{"compound": "fluorinated (111) surface of cubic bixbyite Y2O3, 3.1 F atoms/nm²", "system": "ligand transfer F* + SiHCl(CH3)2 → Cl* + SiHF(CH3)2, which hands Cl to a top Y atom (originally bonded to 3 O and 3 F), 1.94 nm² cell", "method": "r2SCAN+rVV10", "zero-point correction to the apparent activation barrier, measured from the separated reactants [eV]": 0.03, "ΔZPE of reaction (separated reactants → separated products) [eV]": 0.01}
{"compound": "amorphous phase of GeS2", "system": "reaction S-S + H2O → S-OH + H-S of one molecule with one S-S bond, at one 2.05 Å bond picked as typical, with the attacked S bonded to 1 S and 1 Ge, and the leaving S to 1 S and 1 Ge at an angle of 101° to the bond", "method": "r2SCAN+rVV10", "remark": "a learned potential made the glass; the highest of 2 saddles", "zero-point correction to ETS, with the free gas and the empty glass as reference [eV]": -0.06}
{"compound": "amorphous sp²-bonded BN", "system": "reaction B-N + H2 → B-H + H-N of one molecule with one B-N bond, at one 1.51 Å bond picked for a low transition state and for a low product, with the attacked B bonded to 3 N, and the leaving N to 3 B at angles of 105° and 135° to the bond", "method": "r2SCAN+rVV10", "remark": "the glass is a bond-switching model", "zero-point correction to ETS, with the free gas and the empty glass as reference [eV]": 0.16}
{"compound": "amorphous GeO2", "system": "reaction Ge-O + CH3OH → Ge-OCH3 + H-O of one molecule with one Ge-O bond, at one 1.74 Å bond picked as typical, with the attacked Ge bonded to 4 O, and the leaving O to 2 Ge at an angle of 126° to the bond", "method": "r2SCAN+rVV10", "remark": "a learned potential made the glass; the highest of 2 saddles", "zero-point correction to ETS, with the free gas and the empty glass as reference [eV]": -0.03}
{"compound": "compacted amorphous SiO2", "system": "reaction Si-O + NH3 → Si-NH2 + H-O of one molecule with one Si-O bond, at one 1.62 Å bond picked as typical, with the attacked Si bonded to 4 O, and the leaving O to 2 Si at an angle of 125° to the bond", "method": "r2SCAN+rVV10", "remark": "the glass is a bond-switching model; a higher saddle may lie on the way", "zero-point correction to ETS, with the free gas and the empty glass as reference [eV]": 0.03}
{"compound": "amorphous phase of SrTiO3", "system": "reaction Ti-O + H2 → Ti-H + H-O of one molecule with one Ti-O bond, at one 1.98 Å bond picked for a low transition state, with the attacked Ti bonded to 5 O, and the leaving O to 3 Ti and 1 Sr at angles of 96°, 107° and 156° to the bond", "method": "r2SCAN+rVV10", "remark": "a learned potential made the glass; other bonds change too; reducing the cations instead may be far more favourable; the attacked bond doesn't fully break", "zero-point correction to ETS, with the free gas and the empty glass as reference [eV]": 0.11, "change in zero-point energy on reaction (from the free molecule and the empty glass) [eV]": 0.21}
{"compound": "amorphous phase of GeSe2", "system": "reaction Se-Se + H2S → Se-SH + H-Se of one molecule with one Se-Se bond, at one 2.36 Å bond picked as typical, with the attacked Se bonded to 1 Ge and 1 Se, and the leaving Se to 1 Se and 1 Ge at an angle of 101° to the bond", "method": "r2SCAN+rVV10", "remark": "a learned potential made the glass; other bonds change too; the highest of 2 saddles; a higher saddle may lie on the way", "zero-point correction to ETS, with the free gas and the empty glass as reference [eV]": 0.03}
{"compound": "(111) surface of silicon with one F atop every top-layer Si atom", "system": "etch step (*Si)SiF3 + Br(g) → *Si• + SiBrF3(g) (Br• breaking the last Si-Si back bond; once the site has reacted with 2 F2), 1.15 nm² cell", "method": "r2SCAN+rVV10", "remark": "an adsorbed atom starts beneath the surface; without the halogen atom's spin-orbit coupling", "zero-point correction to the apparent activation barrier, measured from the separated reactants [eV]": -0.01, "change in zero-point energy on adsorption, before reaction [eV]": 0, "ΔZPE of reaction (separated reactants → separated products) [eV]": 0.00}
{"compound": "amorphous La2Si2O7", "system": "reaction Si-O + H2 → Si-H + H-O of one molecule with one Si-O bond, at one 1.61 Å bond picked as typical, with the attacked Si bonded to 4 O, and the leaving O to 1 Si and 2 La at angles of 100° and 143° to the bond", "method": "r2SCAN+rVV10", "remark": "a learned potential made the glass; the attacked bond doesn't fully break", "zero-point correction to ETS, with the free gas and the empty glass as reference [eV]": 0.13}
{"compound": "amorphous phase of As2Se3", "system": "reaction As-Se + HCl → As-Cl + H-Se of one molecule with one As-Se bond, at one 2.42 Å bond picked for a low transition state, with the attacked As bonded to 3 Se, and the leaving Se to 2 As at an angle of 105° to the bond", "method": "r2SCAN+rVV10", "remark": "a learned potential made the glass; the attacked bond doesn't fully break", "zero-point correction to ETS, with the free gas and the empty glass as reference [eV]": 0.01, "change in zero-point energy on reaction (from the free molecule and the empty glass) [eV]": 0.03}
{"compound": "amorphous Hf2Si2O5N2", "system": "reaction Hf-O + H2 → Hf-H + H-O of one molecule with one Hf-O bond, at one 1.96 Å bond picked for a low transition state, with the attacked Hf bonded to 4 O and 2 N, and the leaving O to 1 Si and 1 Hf at an angle of 131° to the bond", "method": "r2SCAN+rVV10", "remark": "a learned potential made the glass; the attacked bond doesn't fully break", "zero-point correction to ETS, with the free gas and the empty glass as reference [eV]": 0.13}